DFT-HSE06 gives a neutral vacant aluminum site (VAl) (5-fold site) in LaGaAl₃ (I4mm, #107) (supercell of 45 atoms) a D(E) averaged from about 0.4 eV below to about 0.4 eV above EF of 0.383 states/eV per atom. DFT-PBEsol gives HfNb₃C₄ (Cmmm, #65) a D(E) averaged from about 0.4 eV below to about 0.4 eV above EF of 0.331 states/eV per atom. DFT-r2SCAN gives Si substituting for C in Mo2BC (Cmcm) (1 in 8) a D(E) averaged from about 0.4 eV below to about 0.4 eV above EF of 0.374 states/eV per atom. HISS predicts that A15 V3Sn (Pm-3n) has a D(E) averaged from about 0.4 eV below to about 0.4 eV above EF of 0.715 states/eV per atom. DFT-PBEsol gives Cd substituting for Ag in Ca4MgAg (P4/mmm) (1 in 4) a D(E) averaged from about 0.4 eV below to about 0.4 eV above EF of 0.912 states/eV per atom. DFT-PBEsol predicts that neutral antisite yttrium on the hafnium sublattice (YHf) in YHfSb (P4/nmm, #129) (supercell of 24 atoms) has a D(E) averaged from about 0.4 eV below to about 0.4 eV above EF of 0.774 states/eV per atom. DFT-HSE06 gives neutral interstitial oxygen (Oᵢ) in HfZr₂C₂N (P3m1, #156) (supercell of 24 atoms) a D(E) averaged from about 0.4 eV below to about 0.4 eV above EF of 0.119 states/eV per atom. OFR2 predicts that germanium substituting for indium (GeIn) in Pt₇In (Fm3̄m, #225) (1 of 4 replaced) has a D(E) averaged from about 0.4 eV below to about 0.4 eV above EF of 1.023 states/eV per atom. HSEsol gives Pd₄Cu₃In₂ (C2/m, #12) a D(E) averaged from about 0.4 eV below to about 0.4 eV above EF of 0.260 states/eV per atom. DFT-HSE06 predicts that a neutral vacant copper site (VCu) (site 2 of 3) in CaAg₂Cu₉ (C2/m, #12) (supercell of 36 atoms) has a D(E) averaged from about 0.4 eV below to about 0.4 eV above EF of 0.256 states/eV per atom. DFT-r2SCAN predicts that a neutral Ti vacancy (site 2 of 2) in Ti2V2CrC5 (R3m) (40-atom cell) has a D(E) averaged from about 0.4 eV below to about 0.4 eV above EF of 0.416 states/eV per atom, a spin polarization around the Fermi energy of 24.13 %, a M_tot per cell of 6.887 Bohr magnetons and a largest local spin magnetic moment μ_spin of 1.758 Bohr magnetons. DFT-r2SCAN gives ScAu2AgGa2 (P-3m1) a D(E) averaged from about 0.4 eV below to about 0.4 eV above EF of 0.438 states/eV per atom. mBEEF predicts that TiSi2 (P3212) has a D(E) averaged from about 0.4 eV below to about 0.4 eV above EF of 0.389 states/eV per atom. TM gives niobium substituting for titanium (NbTi) in TiWSi (Pnma, #62) (1 of 8 replaced) a D(E) averaged from about 0.4 eV below to about 0.4 eV above EF of 0.490 states/eV per atom. DFT-r2SCAN gives a neutral vacant platinum site (VPt) in CaPt₄Ag (F4̄3m, #216) (supercell of 24 atoms) a D(E) averaged from about 0.4 eV below to about 0.4 eV above EF of 0.522 states/eV per atom. LAK gives Y₆As₅Bi (C2/m, #12) a D(E) averaged from about 0.4 eV below to about 0.4 eV above EF of 0.095 states/eV per atom. r2SCAN+rVV10 predicts that manganese substituting for iridium (MnIr) in Y₂Ir₃Zn (R3̄m, #166) (1 of 12 replaced) has a D(E) averaged from about 0.4 eV below to about 0.4 eV above EF of 0.659 states/eV per atom, a spin polarization around the Fermi energy of -6.08 %, a M_tot per cell of 3.718 Bohr magnetons and a largest local spin magnetic moment μ_spin of 3.650 Bohr magnetons. DFT-HSE06 gives tungsten substituting for molybdenum (WMo) (site 1 of 3) in HfMoN₂ (P312, #149) (1 of 9 replaced) a D(E) averaged from about 0.4 eV below to about 0.4 eV above EF of 0.250 states/eV per atom. DFT-HSE06 gives gold substituting for platinum (Au_Pt) (site 2 of 5) in V₃FePt₁₂ (P4/mmm, #123) (doped with 8.33% gold) a D(E) averaged from about 0.4 eV below to about 0.4 eV above EF of 0.457 states/eV per atom, a spin polarization around the Fermi energy of 10.63 %, a M_tot per cell of 9.115 Bohr magnetons and a largest local spin magnetic moment μ_spin of 3.687 Bohr magnetons. DFT-HSE06 predicts that Cl substituting for P in V3P (Pm-3n) (1 in 8) has a D(E) averaged from about 0.4 eV below to about 0.4 eV above EF of 0.325 states/eV per atom. TASK gives Mg2Ti3In (Amm2) a D(E) averaged from about 0.4 eV below to about 0.4 eV above EF of 0.828 states/eV per atom. OFR2 gives neutral antisite molybdenum on the hafnium sublattice (MoHf) (8-fold site) in Hf₅Mo₅Ge₆ (P321, #150) (supercell of 32 atoms) a D(E) averaged from about 0.4 eV below to about 0.4 eV above EF of 0.682 states/eV per atom. WC gives WRhNi₂ (P4/mmm, #123) a D(E) averaged from about 0.4 eV below to about 0.4 eV above EF of 1.076 states/eV per atom. HISS gives cobalt substituting for vanadium (Co_V) in tetragonal rutile VO₂ (doped with 12.5% cobalt) (remark: doubtful: the cell isn't fully relaxed) a D(E) averaged from about 0.4 eV below to about 0.4 eV above EF of 0.066 states/eV per atom, a spin polarization around the Fermi energy of 100 %, a M_tot per cell of 6 Bohr magnetons and a largest local spin magnetic moment μ_spin of 0.880 Bohr magnetons. DFT-PBEsol predicts that Hf4Nb2Al3C3 (C2/c) has a D(E) averaged from about 0.4 eV below to about 0.4 eV above EF of 0.348 states/eV per atom. WC predicts that Au substituting for Pd (site 3 of 4) in HfPd9Zn2 (P4/mmm) (1 in 18) has a D(E) averaged from about 0.4 eV below to about 0.4 eV above EF of 0.741 states/eV per atom. DFT-r2SCAN predicts that a neutral V-on-Ti antisite in TiV5Sb2 (P-4m2) (32-atom cell) has a D(E) averaged from about 0.4 eV below to about 0.4 eV above EF of 0.942 states/eV per atom. DFT-PBEsol predicts that Ba2CuAuAs2 (C2/m) has a D(E) averaged from about 0.4 eV below to about 0.4 eV above EF of 0.193 states/eV per atom and a mixing energy relative to BaCuAs and BaAuAs in the P63/mmc structure of 2.719 meV per atom. DFT-r2SCAN gives neutral antisite rhodium on the phosphorus sublattice (RhP) in BaRh₂P₂ (I4/mmm, #139) (supercell of 25 atoms) a D(E) averaged from about 0.4 eV below to about 0.4 eV above EF of 0.395 states/eV per atom. SCAN gives Ta2NiPtSi2 (P-4m2) a D(E) averaged from about 0.4 eV below to about 0.4 eV above EF of 0.836 states/eV per atom. r2SCAN+rVV10 predicts that a neutral vacant nickel site (VNi) (5-fold site) in Ca₂Ni₃CuGa₄ (P4̄m2, #115) (supercell of 30 atoms) has a D(E) averaged from about 0.4 eV below to about 0.4 eV above EF of 0.533 states/eV per atom. BLYP gives TiCoAl (I4mm) a D(E) averaged from about 0.4 eV below to about 0.4 eV above EF of 0.949 states/eV per atom.